Compound; Space group; Case; Method; Distance from the Li atom to its nearest neighbour, Ge (charge -2) [Å]; Displacement of the Li atom from the lattice site (charge -2) [Å]; Distance from the Li atom to its nearest neighbour, Ge (charge -3) [Å]; Displacement of the Li atom from the lattice site (charge -3) [Å]
zinc-blende Ge0.5Si0.5; #216; point defect Li_{Ge}; HSE06; 2.52; 2.22; 2.54; 2.19